{"formula": "intermetallic TiPd₂Be", "sg": "Fm3̄m", "case": "(110) slab", "xc": "DFT (r2SCAN)", "surface energy [J/m²]": 1.67}
{"formula": "K2NbSbO6", "sg": "Fm-3m", "xc": "hybrid DFT (HSE06)", "calculated band gap [eV]": 4.05}
{"formula": "tetrarooseveltite (bismuth arsenate)", "xc": "DFT (r2SCAN)", "binding energy of a hydrogen-like donor [meV]": 11.6, "orbital radius of a hydrogen-like donor [Å]": 18.6, "static permittivity that screens a point charge": 32.7}
{"formula": "Cu7O8", "sg": "C2/m", "xc": "r2SCAN+U+rVV10", "formation energy [eV per atom]": -0.69}
{"formula": "silver tantalum oxide (Ag₂Ta₂O₇)", "sg": "Fd3̄m", "xc": "DFT (r2SCAN)", "remark": "the magnetic order is undecided", "largest atomic moment [μB]": 0.75, "magnetisation [T]": 0.16, "size of the spin polarisation at Fermi level [%]": 57, "lead of parallel spins over the best other order [meV per magnetic atom]": 0.0}
{"formula": "yttrium zirconium nitride (YZr₃N₄)", "sg": "Pm3̄m", "xc": "DFT (r2SCAN)", "net magnetic moment [μB per atom]": 0.00}
{"formula": "Sr₈B₇O₂N₁₁S₄", "sg": "C2", "xc": "r2SCAN+rVV10", "density [g/cm³]": 3.42, "energy above competing phases [meV/atom]": 76, "cohesive energy [eV/atom]": 5.76}
{"formula": "MgB₂N₂", "sg": "R3̄m", "case": "Hᵢ", "xc": "DFT (r2SCAN)", "binding energy of one added H atom [eV]": -3.00, "volume that one added H atom takes up [Å³]": 5.7, "change of the cell's net moment with one H atom added [μB]": 1}
{"formula": "Ac₃SbAsN", "sg": "P2₁/c", "xc": "r2SCAN+rVV10", "bulk modulus [GPa]": 52}
{"formula": "yttrium scandium oxide (YSc₄O₆)", "sg": "Cmcm", "xc": "DFT (r2SCAN)", "calculated band gap [eV]": 0.00}
{"formula": "gadolinium iridium telluride (Gd₂IrTe)", "sg": "P2₁/m", "xc": "r2SCAN+rVV10", "bulk modulus [GPa]": 78}
{"formula": "copper germanide (CuGe₂)", "sg": "Fm3̄m", "case": "single phosphorus impurity atom", "xc": "DFT (r2SCAN)", "heat of solution of P [eV]": 0.18, "heat of solution of P at saturation [eV]": 0.55, "change of volume by one atom of P [Å³]": -1.8, "excess of the heat at saturation over that from the element [eV]": 0.37}
{"formula": "strontium beryllium oxide (SrBe₃O₄)", "sg": "P6̄2c", "xc": "RPA on RPBE's orbitals, for r2SCAN's lowest face", "surface energy by the RPA [J/m²]": 0.99}
{"formula": "intermetallic TbZr₂Ru₃", "sg": "P4/mmm", "xc": "DFT (r2SCAN)", "density [g/cm³]": 9.87, "energy above competing phases [meV/atom]": -4, "states at Fermi level [per eV per atom]": 0.30}
{"formula": "copper vanadium oxide (CuVO₃)", "sg": "P1̄", "xc": "r2SCAN+U", "volume [Å³ per atom]": 11.4}
{"formula": "Bi₃LaO₄S₂", "sg": "Pm", "xc": "DFT (r2SCAN)", "volume [Å³ per atom]": 18.6}